Calculated properties

[HSE06 on r2SCAN+rVV10 geometries] freestanding ZrO₂ membrane with (001) faces and 2 cation layers, derived from the polar oIII polymorph (Pca2_1), [001] polar axis, two-sided H₂O adsorption, 2 per side per 27 Å² cell, sides defined by the as-cut polarization (remark: not checked against measurements; the film left that phase as it relaxed, and what it became depends on the search; sensitive to the arrangement of H; the k-mesh can miss a band edge): ionisation energy (polarization's positive face) = 5.98 eV, ionisation energy (polarization's negative face) = 5.98 eV, electron affinity (polarization's positive face) = 0.72 eV, electron affinity (polarization's negative face) = 0.72 eV, calculated band gap (counting any surface states) = 5.26 eV
[one-shot HSE06 on r2SCAN+rVV10 orbitals and geometries] a free-standing (-111) film of 5 cation layers cut from monoclinic (P21/c) HfO2, at -1.5% biaxial strain, bare (remark: not checked against measurements; the k-mesh can miss a band edge): ionisation energy (mean of both faces) = 7.69 eV, electron affinity (mean of both faces) = 2.27 eV, calculated band gap (counting any surface states) = 5.42 eV